Computed values

RhCl(CO)<sub>2</sub>* → Rh(CO)<sub>2</sub>* + Cl* on Rh(211) precovered with 7.5 O/nm², 1.07 nm² surface supercell | harmonic transition-state theory on RPBE//rev-vdW-DF2 (remark: the layer rearranges into a higher form than its reference, and a lower one may exist; the barrier may be too high, as the path starts above the reactants' lowest state; may be too fast, as any rise to the separated fragments isn't counted) | lg(k<sub>fwd</sub>/s⁻¹) at 200 °C: 11.7 | lg(k<sub>fwd</sub>/s⁻¹) at 300 °C: 12.0 | lg(k<sub>fwd</sub>/s⁻¹) at 400 °C: 12.2
HF dissociation (HF* → F* + H*) on Al/Ir-terminated IrAl(110) carrying 11.7 preadsorbed F per square nanometre, 1.02 nm² surface supercell | harmonic transition-state theory on optB88-vdW//rev-vdW-DF2 (remark: the same calculation in rev-vdW-DF2 missed its lab check on clean surfaces' barriers; the surface itself rearranges; the layer rearranges into a lower form than its reference; the layer has a lower arrangement that the search missed; counts from the reactant's rearranged layer; the top may be too high, as its layer is in a higher form than the reactant's; may include a further rebuilding of the surface) | lg(k<sub>fwd</sub>/s⁻¹) at 200 °C: 6.5 | lg(k<sub>fwd</sub>/s⁻¹) at 300 °C: 7.7 | lg(k<sub>fwd</sub>/s⁻¹) at 400 °C: 8.6
the reaction CHCO* → CH* + CO* on Ir(100) | harmonic transition-state theory on RPBE//rev-vdW-DF2 | lg(k<sub>fwd</sub>/s⁻¹) at 200 °C: 8.4 | lg(k<sub>fwd</sub>/s⁻¹) at 300 °C: 9.3 | lg(k<sub>fwd</sub>/s⁻¹) at 400 °C: 10.0 | log10 of the reverse reaction rate per site in s⁻¹ at unit coverages and 300 °C: -3.9
dissociation of adsorbed SiH<sub>3</sub>N(CH<sub>3</sub>)<sub>2</sub> into adsorbed SiH<sub>2</sub>N(CH<sub>3</sub>)<sub>2</sub> and H on the Si-terminated C54-TiSi<sub>2</sub>(111) surface precovered with 8.8 CH<sub>3</sub>/nm², 1.36 nm² surface supercell | harmonic transition-state theory on optB88-vdW//rev-vdW-DF2 (remark: the same calculation in rev-vdW-DF2 missed its lab check on clean surfaces' barriers; the surface itself rearranges; an adsorbed state may be short-lived; it may split as it lands; the barrier may be far too high, as the path may not begin at the reactant's lowest pose; the layer rearranges into a higher form than its reference, and a lower one may exist; may include a further rebuilding of the surface; may be too fast, as any rise to the separated fragments isn't counted) | lg(k<sub>fwd</sub>/s⁻¹) at 200 °C: -2.4 | lg(k<sub>fwd</sub>/s⁻¹) at 300 °C: -0.1 | lg(k<sub>fwd</sub>/s⁻¹) at 400 °C: 1.6
the reaction C2H4* → 2 CH2* on Al-terminated Ni2Al3(10-11) | harmonic transition-state theory on r2SCAN+rVV10//rev-vdW-DF2 (remark: the same calculation in rev-vdW-DF2 missed its lab check on barriers) | lg(k<sub>fwd</sub>/s⁻¹) at 200 °C: -5.0 | lg(k<sub>fwd</sub>/s⁻¹) at 300 °C: -1.8 | lg(k<sub>fwd</sub>/s⁻¹) at 400 °C: 0.4 | log10 of the reverse reaction rate per site in s⁻¹ at unit coverages and 300 °C: -4.6 | log10 of the reactive uptake coefficient per gas-surface collision at T = 300 °C: -3.2
cleavage of ZrCl<sub>2</sub>* into ZrCl* + Cl* on a D0₂₃ ZrAl<sub>3</sub>(110) slab terminated by Al | harmonic transition-state theory on optB88-vdW//rev-vdW-DF2 (remark: the same calculation in rev-vdW-DF2 missed its lab check on barriers) | lg(k<sub>fwd</sub>/s⁻¹) at 200 °C: 5.2 | lg(k<sub>fwd</sub>/s⁻¹) at 300 °C: 6.5 | lg(k<sub>fwd</sub>/s⁻¹) at 400 °C: 7.4 | log10 of the reverse reaction rate per site in s⁻¹ at unit coverages and 300 °C: 7.6
reaction Ni(dmap)2* + H* → Ni(dmap)* + Hdmap* on Ni/Si-terminated NiSi(111) precovered with 2.6 H per nm², 1.54 nm² cell, Hdmap: 1-dimethylamino-2-propanol, dmap: 1-dimethylamino-2-propoxide | harmonic transition-state theory on optB88-vdW//rev-vdW-DF2 (remark: the same calculation in rev-vdW-DF2 missed its lab check on clean surfaces' barriers; the layer rearranges into a higher form than its reference, and a lower one may exist; the barrier may be far too high, as the path may not begin at the reactant's lowest pose; the barrier may be too low, as DFT didn't follow the whole path; may be too fast, as any rise to the separated fragments isn't counted) | log10 of the forward rate constant in s⁻¹ at 200 °C, per site at unit coverages: -12.1 | log10 of the forward rate constant in s⁻¹ at 300 °C, per site at unit coverages: -7.7 | log10 of the forward rate constant in s⁻¹ at 400 °C, per site at unit coverages: -4.6
Ti(CH<sub>3</sub>)Cl<sub>3</sub>(ads) → Ti(CH<sub>2</sub>)Cl<sub>3</sub>(ads) + H(ads) on Al<sub>3</sub>Ti(110) (Al termination, Cl precoverage 10.0 nm⁻²), 1.4 nm² surface supercell | harmonic transition-state theory on RPBE//rev-vdW-DF2 (remark: the surface itself rearranges; an adsorbed state may be short-lived; the layer has a lower arrangement that the search missed; the layer rearranges into a higher form than its reference, and a lower one may exist; may include a further rebuilding of the surface; a lower path may have been missed; may be too fast, as any rise to the separated fragments isn't counted; the reactant is unbound in this method, so this means little) | lg(k<sub>fwd</sub>/s⁻¹) at 200 °C: -18.9 | lg(k<sub>fwd</sub>/s⁻¹) at 300 °C: -13.6 | lg(k<sub>fwd</sub>/s⁻¹) at 400 °C: -9.9
reaction Ru(CH2CHCHCH2)(PhEt)* → Ru(CH2CHCHCH2)* + PhEt* on Ru(10-15) precovered with 5.9 NH per nm², 1.69 nm² cell, PhEt: ethylbenzene | harmonic transition-state theory on RPBE//rev-vdW-DF2 (remark: the layer rearranges into a higher form than its reference, and a lower one may exist; the barrier may be far too high, as the path may not begin at the reactant's lowest pose; the search may have missed a lower arrangement of the layer; may be too fast, as any rise to the separated fragments isn't counted; the reactant is unbound in this method, so this means little) | lg(k<sub>fwd</sub>/s⁻¹) at 200 °C: 6.7 | lg(k<sub>fwd</sub>/s⁻¹) at 300 °C: 7.8 | lg(k<sub>fwd</sub>/s⁻¹) at 400 °C: 8.6
HCOOH* → HCO* + OH* on C<sub>6</sub>H<sub>6</sub>/Mo(110) (C<sub>6</sub>H<sub>6</sub> precoverage = 1.7 nm⁻²), 1.75 nm² surface supercell | harmonic transition-state theory on r2SCAN+rVV10//rev-vdW-DF2 (remark: the same calculation in rev-vdW-DF2 missed its lab check on clean surfaces' barriers) | lg(k<sub>fwd</sub>/s⁻¹) at 200 °C: 11.9 | lg(k<sub>fwd</sub>/s⁻¹) at 300 °C: 12.2 | lg(k<sub>fwd</sub>/s⁻¹) at 400 °C: 12.4 | log10 of the reverse reaction rate per site in s⁻¹ at unit coverages and 300 °C: -2.3
loss of one H from AlH<sub>2</sub>(N(CH<sub>3</sub>)<sub>3</sub>)* to form AlH(N(CH<sub>3</sub>)<sub>3</sub>)* and H* on mixed Al/Ru-terminated RuAl(110) | harmonic transition-state theory on RPBE//rev-vdW-DF2 | lg(k<sub>fwd</sub>/s⁻¹) at 200 °C: 13.0 | lg(k<sub>fwd</sub>/s⁻¹) at 300 °C: 13.1 | lg(k<sub>fwd</sub>/s⁻¹) at 400 °C: 13.1 | log10 of the reverse reaction rate per site in s⁻¹ at unit coverages and 300 °C: 12.4
AlHI<sub>2</sub>* → AlI<sub>2</sub>* + H* on the Al-terminated NiAl(100) surface | harmonic transition-state theory on r2SCAN+rVV10//rev-vdW-DF2 (remark: the same calculation in rev-vdW-DF2 missed its lab check on barriers) | lg(k<sub>fwd</sub>/s⁻¹) at 200 °C: 8.9 | lg(k<sub>fwd</sub>/s⁻¹) at 300 °C: 9.6 | lg(k<sub>fwd</sub>/s⁻¹) at 400 °C: 10.0 | log10 of the reactive uptake coefficient per gas-surface collision at T = 300 °C: 0.0
the reaction Si2H6* + Cl* → SiH3SiH2* + HCl* on Si-terminated TaSi2(10-12) precovered with 9.2 Cl per nm², 1.53 nm² cell | harmonic transition-state theory on rev-vdW-DF2 (remark: this method missed its lab check on clean surfaces' barriers; the surface itself rearranges; the layer rearranges into a lower form than its reference; it may split as it lands; the layer rearranges into a higher form than its reference, and a lower one may exist; an adsorbed state may be short-lived; the layer has a lower arrangement that the search missed; the barrier may be too high, as the path starts above the reactants' lowest state; may include a further rebuilding of the surface; the layer is metastable) | log10 of the forward rate constant in s⁻¹ at 200 °C, per site at unit coverages: -17.8 | log10 of the forward rate constant in s⁻¹ at 300 °C, per site at unit coverages: -12.7 | log10 of the forward rate constant in s⁻¹ at 400 °C, per site at unit coverages: -9.1
reaction Hf(NH3)CpCl3* → Hf(HCl)(NH2)CpCl2* on Hf/N-terminated HfN(100) | harmonic transition-state theory on rev-vdW-DF2 (remark: this method missed its lab check on barriers; an adsorbate's ring lies on the surface, and has nearly left its metal; the barrier may be far too high, as the path may not begin at the reactant's lowest pose; a reactant or product has no intact minimum; further bonds break past the saddle) | lg(k<sub>fwd</sub>/s⁻¹) at 200 °C: -10.3 | lg(k<sub>fwd</sub>/s⁻¹) at 300 °C: -6.4 | lg(k<sub>fwd</sub>/s⁻¹) at 400 °C: -3.8
surface dissociation step CH<sub>3</sub>CHCHC(CH<sub>3</sub>)O* + * → CH<sub>3</sub>CCHC(CH<sub>3</sub>)O* + H* on Co/Si-terminated CoSi<sub>2</sub>(110) | harmonic transition-state theory on optB88-vdW//rev-vdW-DF2 (remark: the same calculation in rev-vdW-DF2 missed its lab check on barriers) | lg(k<sub>fwd</sub>/s⁻¹) at 200 °C: 4.1 | lg(k<sub>fwd</sub>/s⁻¹) at 300 °C: 5.8 | lg(k<sub>fwd</sub>/s⁻¹) at 400 °C: 6.9 | log10 of the reverse reaction rate per site in s⁻¹ at unit coverages and 300 °C: 6.6 | log10 of the reactive uptake coefficient per gas-surface collision at T = 300 °C: 0.0
the reaction Ni(CH2CHCH2)(Cp)* → Ni(CH2CHCH)(Cp)* + H* on Si-terminated NiSi2(111) precovered with 7.8 Cl per nm², 1.15 nm² cell | harmonic transition-state theory on optB88-vdW//rev-vdW-DF2 (remark: the same calculation in rev-vdW-DF2 missed its lab check on clean surfaces' barriers; the surface itself rearranges; the layer rearranges into a higher form than its reference, and a lower one may exist; may be too fast, as any rise to the separated fragments isn't counted) | lg(k<sub>fwd</sub>/s⁻¹) at 200 °C: -11.0 | lg(k<sub>fwd</sub>/s⁻¹) at 300 °C: -7.0 | lg(k<sub>fwd</sub>/s⁻¹) at 400 °C: -4.2 | common logarithm of the reaction probability per surface collision from the gas phase at 300 °C, layer blocking not included: -17.1